First-principles data

Ga3AlAs3Sb in R3m was studied in GFN1-xTB (tight binding) (remark: without LO-TO splitting), where its top optical phonon equals 311 cm⁻¹.
AgRu7 in P4/mmm was studied in r2SCAN+SOC, where its energy of formation equals 0.23 eV per atom.